Computed values

With r2SCAN, we obtain for YCoSn₂ (Cmcm) a shear elastic modulus of 43.6 GPa, a Young's modulus (Y) of 112 GPa, a Poisson's ratio of 0.28, a crystal density of 7.72 g cm⁻³, a bulk modulus B of 85.2 GPa and an elastic anisotropy index Aᵁ of 0.84.

Calculations on Zr₄CP₂N (P3̄m1) with r2SCAN yield a shear elastic modulus of 124 GPa, a Young's modulus (Y) of 304 GPa, a Poisson's ratio of 0.23, a crystal density of 6.06 g cm⁻³, a bulk modulus B of 184 GPa and an elastic anisotropy index Aᵁ of 0.18.

Calculations on Ca2HfSnO6 (P21/c) with r2SCAN yield a shear elastic modulus of 95.7 GPa, a Young's modulus (Y) of 242 GPa, a Poisson's ratio of 0.26, a crystal density of 6.27 g cm⁻³, a bulk modulus B of 169 GPa and an elastic anisotropy index Aᵁ of 0.05.

With r2SCAN, we obtain for cubic ye'elimite (Ca₄Al₆O₁₂(SO₄)) (I4̄3m) a shear elastic modulus of 35.8 GPa, a Young's modulus (Y) of 95.6 GPa, a Poisson's ratio of 0.33, a crystal density of 2.50 g cm⁻³, a bulk modulus B of 96.2 GPa and an elastic anisotropy index Aᵁ of 1.3. Experimentally, Ca4Al6O12(SO4) (cubic, distorted sodalite type, I4132) has a density of 2607 kg/m³ (X-ray).

Calculations on LaCoNiAs₂ (P4/nmm) with r2SCAN yield a shear elastic modulus of 64.5 GPa, a Young's modulus (Y) of 166 GPa, a Poisson's ratio of 0.29, a crystal density of 8.05 g cm⁻³, a bulk modulus B of 130 GPa and an elastic anisotropy index Aᵁ of 0.15.

With r2SCAN, we obtain for Zr₁₃S₂₄ (P1̄) a shear elastic modulus of 28.3 GPa, a Young's modulus (Y) of 68.7 GPa, a Poisson's ratio of 0.21, a crystal density of 3.82 g cm⁻³, a bulk modulus B of 33.3 GPa and an elastic anisotropy index Aᵁ of 2.4.

With r2SCAN+rVV10, we obtain for Ba₂IrAgN (P4/mmm) a shear elastic modulus of 33.0 GPa, a Young's modulus (Y) of 85.4 GPa, a Poisson's ratio of 0.29, a crystal density of 7.84 g cm⁻³, a bulk modulus B of 60.9 GPa and an elastic anisotropy index Aᵁ of 3.4.

Calculations on Cs₆US₆ (R3̄) with r2SCAN+rVV10 yield a shear elastic modulus of 11.1 GPa, a Young's modulus (Y) of 28.9 GPa, a Poisson's ratio of 0.30, a crystal density of 4.60 g cm⁻³, a bulk modulus B of 22.7 GPa and an elastic anisotropy index Aᵁ of 2.1.

Calculations on FeCo₄Ge (C2/m) with r2SCAN yield a shear elastic modulus of 88.7 GPa, a Young's modulus (Y) of 229 GPa, a Poisson's ratio of 0.29, a crystal density of 8.78 g cm⁻³, a bulk modulus B of 182 GPa and an elastic anisotropy index Aᵁ of 1.4.

With r2SCAN, we obtain for Rb₂BeF₄ (Pnma) a shear elastic modulus of 16.9 GPa, a Young's modulus (Y) of 43.2 GPa, a Poisson's ratio of 0.28, a crystal density of 3.73 g cm⁻³, a bulk modulus B of 32.4 GPa and an elastic anisotropy index Aᵁ of 0.05.

Calculations on SrPd₃Au₂ (P6/mmm) with r2SCAN yield a shear elastic modulus of 45.4 GPa, a Young's modulus (Y) of 120 GPa, a Poisson's ratio of 0.32, a crystal density of 11.3 g cm⁻³, a bulk modulus B of 111 GPa and an elastic anisotropy index Aᵁ of 0.22.

Calculations on C₈H₂₄FeN₂Se₁₀Sn₄ (I4̄) with r2SCAN+rVV10 yield a shear elastic modulus of 7.5 GPa, a Young's modulus (Y) of 19.2 GPa, a Poisson's ratio of 0.28, a crystal density of 3.30 g cm⁻³, a bulk modulus B of 14.6 GPa and an elastic anisotropy index Aᵁ of 1.0.

With r2SCAN, we obtain for Nb2NiSi2 (Immm) a shear elastic modulus of 136 GPa, a Young's modulus (Y) of 337 GPa, a Poisson's ratio of 0.24, a crystal density of 7.07 g cm⁻³, a bulk modulus B of 216 GPa and an elastic anisotropy index Aᵁ of 0.10.

With r2SCAN, we obtain for LaAuSi (P6₃/mmc) a shear elastic modulus of 46.2 GPa, a Young's modulus (Y) of 119 GPa, a Poisson's ratio of 0.29, a crystal density of 8.61 g cm⁻³, a bulk modulus B of 92.1 GPa and an elastic anisotropy index Aᵁ of 0.28.

With r2SCAN, we obtain for RhCuAg (P4/nmm) a shear elastic modulus of 60.4 GPa, a Young's modulus (Y) of 161 GPa, a Poisson's ratio of 0.33, a crystal density of 10.7 g cm⁻³, a bulk modulus B of 158 GPa and an elastic anisotropy index Aᵁ of 0.59.

With r2SCAN, we obtain for ScRuRhAl (Pmmm) a shear elastic modulus of 86.4 GPa, a Young's modulus (Y) of 223 GPa, a Poisson's ratio of 0.29, a crystal density of 7.78 g cm⁻³, a bulk modulus B of 180 GPa and an elastic anisotropy index Aᵁ of 0.16.

With r2SCAN, we obtain for Ba₂Sr₃Al₅Ge (P6̄m2) a shear elastic modulus of 22.2 GPa, a Young's modulus (Y) of 55.4 GPa, a Poisson's ratio of 0.25, a crystal density of 3.84 g cm⁻³, a bulk modulus B of 36.5 GPa and an elastic anisotropy index Aᵁ of 0.03.

Calculations on SrCaCuGeSi₂ (Fmmm) with r2SCAN yield a shear elastic modulus of 51.8 GPa, a Young's modulus (Y) of 123 GPa, a Poisson's ratio of 0.19, a crystal density of 4.05 g cm⁻³, a bulk modulus B of 64.1 GPa and an elastic anisotropy index Aᵁ of 0.57.

With r2SCAN, we obtain for Mg5ZrAg4 (P4/mmm) a shear elastic modulus of 35.8 GPa, a Young's modulus (Y) of 91.9 GPa, a Poisson's ratio of 0.28, a crystal density of 5.64 g cm⁻³, a bulk modulus B of 70.3 GPa and an elastic anisotropy index Aᵁ of 1.5.

With r2SCAN+rVV10, we obtain for C₄H₁₄Cl₂NO₈Sm (P2₁) a shear elastic modulus of 10.2 GPa, a Young's modulus (Y) of 26.9 GPa, a Poisson's ratio of 0.32, a crystal density of 2.33 g cm⁻³, a bulk modulus B of 21.6 GPa and an elastic anisotropy index Aᵁ of 1.2.

With r2SCAN, we obtain for SrMg₉Ga₂ (I4₁/amd) a shear elastic modulus of 22.5 GPa, a Young's modulus (Y) of 56.7 GPa, a Poisson's ratio of 0.26, a crystal density of 2.65 g cm⁻³, a bulk modulus B of 39.6 GPa and an elastic anisotropy index Aᵁ of 0.07.

Calculations on LaPdAl (P6̄2m) with r2SCAN yield a shear elastic modulus of 32.8 GPa, a Young's modulus (Y) of 86.8 GPa, a Poisson's ratio of 0.32, a crystal density of 6.84 g cm⁻³, a bulk modulus B of 79.3 GPa and an elastic anisotropy index Aᵁ of 0.39.

With r2SCAN, we obtain for Y5GaSi2 (I4/mcm) a shear elastic modulus of 41.9 GPa, a Young's modulus (Y) of 103 GPa, a Poisson's ratio of 0.23, a crystal density of 4.75 g cm⁻³, a bulk modulus B of 63.7 GPa and an elastic anisotropy index Aᵁ of 0.41.

Calculations on AuCr₂S₄ (Fd3̄m) with r2SCAN yield a shear elastic modulus of 24.9 GPa, a Young's modulus (Y) of 68.7 GPa, a Poisson's ratio of 0.38, a crystal density of 5.54 g cm⁻³, a bulk modulus B of 96.3 GPa and an elastic anisotropy index Aᵁ of 0.45.